DFT results

formula; symmetry; functional; result
intermetallic Hf₆Nb₂MoIn₃; Cmmm; AM05; N(E) within ~0.4 eV of EF 0.808 states/eV per atom
Zn₅Se₃STe; Cm; LDA; mean atomic volume 22 Å³ per atom
intermetallic CaAl₃; Fm-3m; PET-OMAD-S (machine-learned potential); mean atomic volume 20 Å³ per atom
MgCd₂STe₂; I-4m2; rSCAN; hole conductivity effective mass (directional harmonic mean) 0.341 m0